Compound; Symmetry; Case; Functional; Remark; Result
MoWS4; P-6m2; -0.5% biaxial strain in the (0001) plane; PET-OMat-S+D3(BJ) (machine-learned potential); -; "strain energy 0.806 meV per atom; average in-plane stress (tensile positive) -1.433 GPa"
monoclinic Pt4S3Se3Te2; No. 6; -; vdW-DF-C09; doubtful; electronic density of states near the Fermi level (within about 0.4 eV) 0.266 states/eV per atom